{"formula": "MoSeTe", "sg": "No. 186", "case": "two-dimensional structure, 2-layer-thick film", "xc": "LDA", "remark": "doubtful", "electron affinity [eV]": 3.75}
{"formula": "AlCrHfC", "sg": "No. 187", "case": "neutral aluminum self-interstitial (Alᵢ), supercell of 32 atoms", "xc": "r2SCAN+rVV10", "density of states within about 0.4 eV of the Fermi level [states/eV per atom]": 0.328, "spin polarisation near the Fermi level [%]": 13.76, "largest spin moment on one atom [μB]": 2.276}
{"formula": "Ga2AlNP2", "sg": "I-4m2", "case": "(100) surface, 5.5 Å film", "xc": "r²SCAN", "ionization energy [eV]": 5.30}
{"formula": "Ru₂PbO₆", "sg": "No. 162", "xc": "GGA-PBEsol", "shear modulus (Hill average) [GPa]": 43.35, "Young's modulus (Hill average) [GPa]": 113.0, "elastic constant C11 [GPa]": 225.3, "elastic constant C12 [GPa]": 126.7, "elastic constant C13 [GPa]": 60.53, "elastic constant C33 [GPa]": 81.12}
{"formula": "Ti₄GeN₂O", "sg": "No. 38", "xc": "HSE06", "calculated band gap [eV]": 0.00}
{"formula": "scheelite LuPO₄", "case": "(001) surface plane, 5.5-Å-thick slab", "xc": "SevenNet-0+D3(BJ) (machine-learned potential)", "surface energy [J/m2]": 0.98}
{"formula": "WMnBa₂O₆", "sg": "No. 139", "case": "substitutional fluorine impurity at the oxygen site (F_O), sublattice concentration 1/18", "xc": "GGA-PBEsol", "remark": "not the ground state", "lattice constant a [Å]": 5.785, "lattice constant c [Å]": 8.095, "mean distance from the doped site to its 2 nearest neighbours [Å]": 2.186, "change in volume per atom [%]": 1.244}
{"formula": "Ag₂MgBa₄", "sg": "No. 194", "case": "neutral barium vacancy (V_Ba) (6-fold site), supercell of 42 atoms", "xc": "r2SCAN+D3(BJ)-ATM", "density of states within about 0.4 eV of the Fermi level [states/eV per atom]": 0.944}
{"formula": "NiRhNb", "sg": "No. 38", "case": "(010) surface plane, 5.4-Å-thick slab", "xc": "MACE-MPA-0 (machine-learned potential)", "remark": "doubtful: the cell's symmetry or starting geometry may have kept it from a lower structure", "surface energy [J/m2]": 2.26}
{"formula": "CrGeO4", "sg": "I41md", "case": "(110) surface, 8.8 Å film", "xc": "HSE06", "largest spin moment on one atom [μB]": 1.935}
{"formula": "Hg3Zn2Se5", "sg": "Cm", "xc": "r²SCAN", "lattice constant a [Å]": 7.287, "lattice constant b [Å]": 4.207, "lattice constant c [Å]": 17.59}
{"formula": "SnTi₂Pb₃O₉", "sg": "No. 8", "xc": "GGA-PBEsol", "volume [Å³/atom]": 12.8}
{"formula": "CaSrNCl", "sg": "No. 160", "xc": "revTPSS", "remark": "doubtful: it includes the strain energy of another functional's geometry", "formation energy [eV/atom]": -1.55}
{"formula": "AlRu₂LaO₆", "sg": "No. 31", "xc": "MACE-MPA-0 (machine-learned potential)", "lowest optical phonon at the zone centre (negative if imaginary) [cm⁻¹]": 81.63}
{"formula": "MnFe2PtNi2", "sg": "P4mm", "case": "(110) surface, 5.6 Å film", "xc": "r²SCAN", "remark": "not the ground state", "work function [eV]": 4.66}
{"formula": "Sn3Ge2", "sg": "Cm", "xc": "HSE06", "formation energy [eV/atom]": 0.22}
{"formula": "ScS", "sg": "No. 194", "case": "(10-10) surface plane, 12.3-Å-thick slab", "xc": "r²SCAN", "surface energy [J/m2]": 0.99}
{"formula": "Ti₂ZrHfN₄", "sg": "No. 166", "case": "substitutional tantalum impurity at the hafnium site (Ta_Hf), sublattice concentration 1/4", "xc": "r²SCAN", "lattice constant a [Å]": 3.116, "lattice constant c [Å]": 30.32, "mean distance from the doped site to its 6 nearest neighbours [Å]": 2.205, "change in volume per atom [%]": -0.670}
{"formula": "PbC₄O₄", "sg": "No. 141", "case": "neutral oxygen self-interstitial (Oᵢ), supercell of 36 atoms", "xc": "r²SCAN", "calculated gap between filled and empty levels [eV]": 1.049}
{"formula": "Cd₃MgTe₃Se", "sg": "No. 160", "xc": "GGA-PBEsol", "formation energy [eV/atom]": -0.54}
{"formula": "CrTi₂", "sg": "No. 139", "case": "(101) surface plane, 5.8-Å-thick slab", "xc": "TM", "density of states within about 0.2 eV of the Fermi level [states/eV per atom]": 1.450}
{"formula": "KFr₂Cl₃", "sg": "No. 164", "xc": "SG4", "mean electron effective mass [m_e]": 0.41}
{"formula": "Al₂Au₄ScCa", "sg": "No. 166", "case": "substitutional tin impurity at the aluminum site (Sn_Al), sublattice concentration 1/8", "xc": "SOGGA", "remark": "doubtful: it includes the strain energy of another functional's geometry", "substitution energy [eV]": 0.17}
{"formula": "RhCaGeSi₂", "sg": "No. 107", "xc": "PBEsol+DMFT", "largest lasting moment of a d shell in the paramagnet [μB]": 0.029, "largest instantaneous moment of a d shell [μB]": 1.104, "mass enhancement of the quasiparticles": 1.017}
{"formula": "CaScPt2Al", "sg": "I-4m2", "case": "neutral Al-on-Sc antisite, 25-atom cell", "xc": "HSE06", "density of states within about 0.4 eV of the Fermi level [states/eV per atom]": 0.408}
{"formula": "Cr₂Ti₃C₂N₃", "sg": "No. 166", "case": "neutral chromium vacancy (V_Cr), supercell of 40 atoms", "xc": "r²SCAN", "density of states within about 0.4 eV of the Fermi level [states/eV per atom]": 0.277, "spin polarisation near the Fermi level [%]": 30.26, "net spin moment of the cell [μB]": 17.54, "largest spin moment on one atom [μB]": 2.405}
{"formula": "NbNi2Zn3", "sg": "P4/mmm", "xc": "r²SCAN", "lattice constant a [Å]": 2.845, "lattice constant c [Å]": 9.630, "density [g/cm³]": 8.659, "mean distance to the nearest neighbour [Å]": 2.524, "shortest distance between two atoms [Å]": 2.463}
{"formula": "SnRu₆Hf₅", "sg": "No. 71", "case": "neutral ruthenium vacancy (V_Ru) (14-fold site), supercell of 24 atoms", "xc": "BEEF-vdW", "density of states within about 0.4 eV of the Fermi level [states/eV per atom]": 0.346}
{"formula": "beta-B2O3", "sg": "Cmc21", "xc": "LDA", "calculated band gap [eV]": 8.33, "experiment": "B2O3 (α, hexagonal, P3121): band gap = 9.0 eV"}
{"formula": "Mo₃V", "sg": "No. 225", "case": "(110) surface plane, 8.7-Å-thick slab", "xc": "r²SCAN", "work function [eV]": 4.64}
{"formula": "Ca2Cu3NiAs4", "sg": "P-4m2", "xc": "LDA", "density of states within about 0.4 eV of the Fermi level [states/eV per atom]": 0.386}
{"formula": "PdCoY₄", "sg": "No. 15", "case": "(001) surface plane, 7.6-Å-thick slab", "xc": "LDA", "density of states within about 0.2 eV of the Fermi level [states/eV per atom]": 1.097}